First-principles data

vdW-DF3-opt2 run on C2H6Hg (#14) finished: computed smallest direct gap = 4.127 eV